Computed values

bare, unpassivated (110) RuAl, Pt atom (bonded to 4 C, and to 2 Ru and Al of the surface) of intact adsorbed Pt(MeCp)Me3, coverage 1.00 per nm²
functional: PBEsol ΔSCF on r²SCAN+rVV10 geometries
remark: its lab check passed, but had no case like this; partly dissociated, with a bond stretched by over 18%; its calibration, in a metal, may not carry over; at best metastable, as a reacted form is lower; less sure for a transition metal in a compound
Pt 4f7/2 BE (vs. EF, one-point calibration to experiment): 72.19 eV